Calculated properties

r2SCAN meta-GGA gives Cu2GdLaO2S2 in P4mm, no. 99 a bulk over shear modulus of 2.29, a longitudinal sound speed of 4.71 km/s, a transverse sound speed of 2.47 km/s, a mean sound speed of 2.77 km/s, a Debye temperature of 326 K and a minimum lattice thermal conductivity of 0.84 W/(m K).